Simulation summary

PBE+D3(BJ) predicts that ZnCd3Se4 (#215) has a volume of 27 Å³/atom.
GGA-PBE gives Sn3HfO8 (#10) a formation energy of -2.1 eV/atom.
r2SCAN+rVV10 predicts that MoW3Ta2N6 (#156) (+3% biaxial strain in the (11-20) plane) has a density of states within about 0.4 eV of the Fermi level of 0.584 states/eV per atom.
GGA-PBE gives calcium dichloride (#225) a density of 2.400 g/cm³, a mean distance to the nearest neighbour of 2.922 Å, a lattice constant a of 6.748 Å and a mean distance from the Ca site to its 8 nearest neighbours of 2.922 Å. When CaCl2 (Pnnm) is measured, the density is 2.16 g/cm³ (298 K).